DD-r2SCAN predicts that the $\mathrm{Al_{Si}}$–$\mathrm{Si_{C}}$ complex in 4H-carborundum (on the quasi-cubic site of C and the quasi-cubic site of Si, net spin 0 μB at charge +1 and 1 μB at charge 0) (remark: such barriers missed their lab check, and real ones can be far lower) has a ΔE$_{b}$ for hole capture, q = 0 (classical, from potential energy curves along the configuration coordinate) of 0.09 eV and a hole capture barrier from Marcus theory (initial charge state 0) of 0.05 eV. r2SCAN meta-GGA gives the point defect $\mathrm{Au_{Zr}}$ in monoclinic zirconium(IV) oxide (total spin moment of 1 μB in the -2 charge state and 0 μB in the -3 charge state, with a metastable structure in the -3 charge state) (remark: such barriers missed their lab check, and real ones can be far lower) a classical barrier to electron trapping by the defect in charge state -2, from configuration-coordinate curves of 0.00 eV and a Marcus activation energy for electron capture by the defect in charge state -2 of 0.00 eV. HSE06 hybrid DFT gives the point defect $\mathrm{Mn_{Ti}}$ in anatase titanium(IV) oxide (space group I4$_{1}$/amd) (overall spin moment 3 μB when the defect charge is 0, 4 μB when it is -1) (remark: the host also self-traps holes; such barriers missed their lab check, and real ones can be far lower) a ΔE$_{b}$ for hole capture, q = -1 (classical, from potential energy curves along the configuration coordinate) of 0.37 eV and a hole capture barrier from Marcus theory (initial charge state -1) of 0.30 eV. HSE06 hybrid DFT predicts that the point defect $\mathrm{P_{N}}$ in wurtzite aluminium nitride (space group P6$_{3}$mc) (overall spin moment 1 μB when the defect charge is +3, 0 μB when it is +2) (remark: the same atoms are lower as another defect; such barriers missed their lab check, and real ones can be far lower) has a ΔE$_{b}$ for hole capture, q = +2 (classical, from potential energy curves along the configuration coordinate) of 0.09 eV and a hole capture barrier from Marcus theory (initial charge state +2) of 0.09 eV. r2SCAN meta-GGA gives the point defect $\mathrm{Zn_{Ga}}$ in β-gallium sesquioxide (space group C2/m) (gallium site having 4 oxygen neighbours, mean distance 1.84 Å, excess of spin-up over spin-down worth 1 μB at charge 0 and 0 μB at charge -1, charge -1 relaxed to a metastable form) (remark: the host also self-traps holes; from an extrapolated curve; such barriers missed their lab check, and real ones can be far lower) a ΔE$_{b}$ for hole capture, q = -1 (classical, from potential energy curves along the configuration coordinate) of 0.00 eV and a hole capture barrier from Marcus theory (initial charge state -1) of 0.01 eV.